Computed values

compound & space group & system & method & strain normal to the (0001) plane [%] \\
\hline
ordered AlP$_{0.5}$As$_{0.5}$ & R$\bar{3}$m, no. 166 & biaxial ε$_∥$ = +2.4%, (0001) plane & r2SCAN meta-GGA & -1.883 \\
GePTe3 & R-3 & +1.5% biaxial strain in the (0001) plane & rVV10 & -1.648 \\
InAl3N4 & R3m & +1.2% biaxial strain in the (0001) plane & GGA-PBEsol & -0.525 \\
HfPt4Se9Te & P3m1 & +1.6% biaxial strain in the (0001) plane & r2SCAN+D3(BJ) & -2.640 \\
Se$_6$TaTiZr & P3m1, no. 156 & biaxial ε$_∥$ = -0.75%, (0001) plane & r2SCAN+rVV10 & 0.407 \\
HfMgO$_6$ScY & R3, no. 146 & biaxial ε$_∥$ = -1.2%, (0001) plane & r2SCAN meta-GGA & 0.963 \\
AcHgIO$_6$ & P312, no. 149 & biaxial ε$_∥$ = -1.5%, (0001) plane & r2SCAN meta-GGA & 1.920 \\
Ti2ZrS4Se2 & P3m1 & +0.5% biaxial strain in the (0001) plane & r2SCAN+D3(BJ) & -0.248 \\
ordered In$_{0.5}$Ga$_{0.5}$N & R3m, no. 160 & biaxial ε$_∥$ = -1%, (0001) plane & r2SCAN meta-GGA & 0.541 \\
CaZn2P2 & P-3m1 & +3% biaxial strain in the (0001) plane & GGA-PBEsol & -1.687 \\
In2GaN3 & P-3m1 & -2% biaxial strain in the (0001) plane & GGA-PBEsol & 1.018 \\
C$_3$Ca$_3$Se & P$\bar{6}$m2, no. 187 & biaxial ε$_∥$ = -1%, (0001) plane & HSE06 hybrid DFT & 0.285 \\